Within transition-state theory on r²SCAN+rVV10, tetraisopropoxohafnium adsorbed on a full inhibitor layer of aniline (bound by aniline + OH* → C6H6N* + H2O; 4.2 per nm²), less one molecule per cell, on amorphous HfO2 with 6.7 OH per nm² (1.19 nm² cell) (remark: not checked against measurements; crowded by its periodic images; one patch of a glass that a learned potential made; with estimated vibrations) is found to have a Arrhenius activation energy of molecular desorption (250 °C) of 0.98 eV, a log10 of the prefactor of molecular desorption in s⁻¹ (250 °C) of 19.9, a log10 of the rate constant of molecular desorption in s⁻¹ (150 °C) of 8.2, a log10 of the rate constant of molecular desorption in s⁻¹ (250 °C) of 10.4 and a log10 of the rate constant of molecular desorption in s⁻¹ (350 °C) of 11.9.